compound	symmetry	case	functional	result
Sn3HfO8	Pmmm	at 3 GPa	PET-OMAD-S+D3(BJ) (machine-learned potential)	atomic volume 11 Å^3/atom
Pd4GeSi	Pmn21	-	GGA-PBEsol	E_f -0.7 eV/atom